Computed values

Crystal  Symmetry  Method  Result  experiment
TiPd₃Si₃Ge  Pm  DFT (PBEsol)  density ρ 7.319 g/cm3; nearest-neighbor distance averaged over all atoms 2.488 angstrom; cell parameter a 5.867 angstrom; unit-cell parameter b 3.078 angstrom; c 6.584 angstrom; β (conventional cell) 90.69 degrees  -
AlGa₃N₄  Cm  DFT (r2SCAN)  density ρ 5.429 g/cm3; nearest-neighbor distance averaged over all atoms 1.924 angstrom; cell parameter a 11.66 angstrom; unit-cell parameter b 3.167 angstrom; c 10.97 angstrom; β (conventional cell) 118.0 degrees  -
Ba₄Cl₃F₅  Pm  DFT (PBEsol)  density ρ 4.512 g/cm3; nearest-neighbor distance averaged over all atoms 2.682 angstrom; cell parameter a 7.018 angstrom; unit-cell parameter b 4.334 angstrom; c 9.088 angstrom; β (conventional cell) 91.71 degrees  -
Cs₄Bi₃Cl₃  Cm  DFT (r2SCAN)  density ρ 4.236 g/cm3; nearest-neighbor distance averaged over all atoms 3.231 angstrom; cell parameter a 11.94 angstrom; unit-cell parameter b 9.768 angstrom; c 9.780 angstrom; β (conventional cell) 119.6 degrees  -
Hf3ZrSi4S4  I4mm  DFT (PBE)  density ρ 7.114 g/cm3; nearest-neighbor distance averaged over all atoms 2.603 angstrom; cell parameter a 4.993 angstrom; c 16.24 angstrom; average distance from Zr to its 9 nearest neighbors 2.748 angstrom; average distance from Hf to its 9 nearest neighbors 2.742 angstrom  -
Hg₂Zn₃TeS₂Se₂  Pm  DFT (PBE)  density ρ 6.054 g/cm3; nearest-neighbor distance averaged over all atoms 2.486 angstrom; cell parameter a 7.216 angstrom; unit-cell parameter b 4.160 angstrom; c 17.48 angstrom; β (conventional cell) 97.99 degrees  -
BaSrNiWO6  F-43m  DFT (PBEsol)  density ρ 7.504 g/cm3; nearest-neighbor distance averaged over all atoms 2.113 angstrom; cell parameter a 7.930 angstrom; average distance from Ba to its 12 nearest neighbors 2.804 angstrom; average distance from Sr to its 12 nearest neighbors 2.804 angstrom  -
GdNi₅  P6/mmm  DFT (PBEsol)  density ρ 9.513 g/cm3; nearest-neighbor distance averaged over all atoms 2.462 angstrom; cell parameter a 4.824 angstrom; c 3.904 angstrom; average distance from Ni to its 6 nearest neighbors 2.401 angstrom  density 9.07 g/cm³ (CaCu5 type, X-ray density from lattice constants), a = 4.913, c = 3.964 Å (CaZn5 type, X-ray diffraction)
ScB2  Cmmm  DFT (PBEsol)  density ρ 3.756 g/cm3; nearest-neighbor distance averaged over all atoms 2.038 angstrom; average distance from Sc to its 12 nearest neighbors 2.507 angstrom  ScB2 (hexagonal, P6/mmm): density 3.67 g/cm³
NbW₂O₈  Amm2  DFT (PBE)  density ρ 7.444 g/cm3; nearest-neighbor distance averaged over all atoms 1.914 angstrom; cell parameter a 3.823 angstrom; unit-cell parameter b 6.623 angstrom; c 10.37 angstrom; average distance from W to its 6 nearest neighbors 1.966 angstrom  -
BaSrZrTiO6  F-43m  DFT (PBEsol)  density ρ 5.772 g/cm3; nearest-neighbor distance averaged over all atoms 2.155 angstrom; cell parameter a 8.090 angstrom; average distance from Ti to its 6 nearest neighbors 1.964 angstrom; average distance from Zr to its 6 nearest neighbors 2.081 angstrom  -
MgAg₂  Fd3̄m  DFT (LDA)  density ρ 7.325 g/cm3; nearest-neighbor distance averaged over all atoms 2.834 angstrom; cell parameter a 7.579 angstrom; average distance from Ag to its 6 nearest neighbors 2.679 angstrom  -
BaSrRuSnO6  I-4  DFT (PBE)  density ρ 6.563 g/cm3; nearest-neighbor distance averaged over all atoms 2.161 angstrom; cell parameter a 5.758 angstrom; c 8.254 angstrom; average distance from Sr to its 8 nearest neighbors 2.735 angstrom; average distance from Ba to its 8 nearest neighbors 2.808 angstrom  -
Hf3Zr2TiN6  P2/m  DFT (PBEsol)  density ρ 10.49 g/cm3; nearest-neighbor distance averaged over all atoms 2.219 angstrom; cell parameter a 5.483 angstrom; unit-cell parameter b 3.169 angstrom; c 7.739 angstrom; β (conventional cell) 90.01 degrees  -
W₃VO₈  Cm  DFT (PBEsol)  density ρ 8.610 g/cm3; nearest-neighbor distance averaged over all atoms 1.904 angstrom; cell parameter a 11.88 angstrom; unit-cell parameter b 3.982 angstrom; c 6.393 angstrom; β (conventional cell) 111.3 degrees  -
Sc2AlGa3As6  P31m  DFT (PBEsol)  density ρ 4.371 g/cm3; nearest-neighbor distance averaged over all atoms 2.479 angstrom; cell parameter a 7.100 angstrom; c 6.749 angstrom; average distance from Al to its 4 nearest neighbors 2.446 angstrom; average distance from Sc to its 4 nearest neighbors 2.598 angstrom  -